DFT results

With r²SCAN, we obtain for an O atom (bonded to 2 In and 2 Zn; 3.88 Å from the defect) at interstitial H (charge -1; as a hydroxyl; nearest metals Zn at 2.4 Å, Zn at 2.5 Å, In at 2.6 Å, In at 2.6 Å and In at 2.8 Å) in indium zinc oxide (amorphous, 1 In per 2 Zn) (remark: not checked against measurements; a learned potential made the glass; it may ionize in a larger cell; metals trap two of the electrons, and in HSE06 such forms are almost never as stable as charge +1; includes a lasting rearrangement of the glass; without the cell's charged background, about 0.2 eV higher per unit of positive charge; with the core hole its sign may differ) an O 1s BE shift (initial state only) vs. mean O BE of the defect-free film of 0.22 eV and an initial-state ΔBE(O 1s) vs. the same atom without the defect of 0.20 eV.